Computed values

We ran r2SCAN on SiO2 [Ia-3] and found that its density ρ is 2.64 g/cm3, its decomposition energy ΔEd (compound minus competing phases) is 21 meV atom⁻¹ and its cohesion energy is 6.45 eV per atom. In experiments on SiO2 (hexagonal), the density is 2650 kg/m³ (298 K). In experiments on SiO2 (α), the cohesive energy is 1851 kJ/mol, or 6.395 eV per atom (0 K, from formation enthalpies).
We ran r2SCAN on Mg3Mo2Al18 [Fd-3m] and found that its density ρ is 3.23 g/cm3, its decomposition energy ΔEd (compound minus competing phases) is -13 meV atom⁻¹, its cohesion energy is 3.68 eV per atom and its D(EF) is 0.28 per eV per atom.
We ran r2SCAN on Ti47BeGe48 [Pm] and found that its density ρ is 6.23 g/cm3, its decomposition energy ΔEd (compound minus competing phases) is 54 meV atom⁻¹, its cohesion energy is 4.87 eV per atom and its D(EF) is 0.29 per eV per atom.
We ran r2SCAN on MgAl2SnN4 [Pc] and found that its density ρ is 4.38 g/cm3 and its cohesion energy is 4.97 eV per atom.
We ran r2SCAN on KBaBiHfO6 [F-43m] and found that its density ρ is 7.57 g/cm3 and its cohesion energy is 5.33 eV per atom.
When Al2(NH)(NH2)N [P21] is calculated with r2SCAN, the density ρ is 2.28 g/cm3, the decomposition energy ΔEd (compound minus competing phases) is 32 meV atom⁻¹ and the cohesion energy is 4.52 eV per atom.
We ran r²SCAN+rVV10 on Rb2CaHfO4 [Pbcm] and found that its density ρ is 5.98 g/cm3, its decomposition energy ΔEd (compound minus competing phases) is -4 meV atom⁻¹ and its cohesion energy is 5.63 eV per atom.
When Cs7Mo3O13 [P21/m] is calculated with r²SCAN+U, the density ρ is 4.27 g/cm3 and the decomposition energy ΔEd (compound minus competing phases) is 37 meV atom⁻¹.
When PdZr2S4 [C2/m] is calculated with r2SCAN, the density ρ is 4.69 g/cm3, the decomposition energy ΔEd (compound minus competing phases) is -3 meV atom⁻¹ and the cohesion energy is 5.45 eV per atom.
We ran r²SCAN+rVV10 on GdMnSc30Te16S32 [Pmm2] and found that its density ρ is 3.86 g/cm3, its decomposition energy ΔEd (compound minus competing phases) is 45 meV atom⁻¹ and its cohesion energy is 5.30 eV per atom.
We ran r2SCAN on ThRh3Au2 [Cmmm] and found that its density ρ is 14.83 g/cm3, its cohesion energy is 5.29 eV per atom and its D(EF) is 0.839 per eV per atom.
When SnGe6 [R-3] is calculated with r²SCAN+rVV10, the density ρ is 5.45 g/cm3, the decomposition energy ΔEd (compound minus competing phases) is 30 meV atom⁻¹ and the cohesion energy is 3.95 eV per atom.